At the r²SCAN level, Sr₄Sn₃O₁₀ in I4/mmm, No. 139 shows an E above hull of 20 meV per atom, a cohesive energy of 5.20 eV per atom, a volumetric mass density of 6.06 g cm⁻³ and a formation energy per atom including spin-orbit coupling of -2.524 eV per atom.

According to r²SCAN, Ca₂InTaO₆ in P2₁/c, No. 14 (remark: without LO-TO splitting) has a maximum zone-center phonon frequency (no LO-TO splitting) of 795 cm^-1.